DFT results

a-Ta0.35Hf0.3Bi0.29Zr0.06Ox / r²SCAN with HSE06's shift (remark: a learned potential made the glass) / calculated optical band gap E_g from the Tauc plot 4.10 eV / refractive index n at λ = 633 nm 2.240
a-Se0.36S0.33Ge0.31 / r²SCAN with HSE06's shift (remark: a learned potential made the glass; this method failed a lab check: Tauc gap, between like materials) / calculated optical band gap E_g from the Tauc plot 1.78 eV
a-Ta0.72Zr0.23Nb0.05Ox / r²SCAN with HSE06's shift (remark: a learned potential made the glass) / calculated optical band gap E_g from the Tauc plot 4.65 eV / refractive index n at λ = 633 nm 2.107
a-Si0.65P0.15Sr0.14Al0.06Ox / r²SCAN with HSE06's shift (remark: a learned potential made the glass) / calculated optical band gap E_g from the Tauc plot 6.99 eV / refractive index n at λ = 633 nm 1.531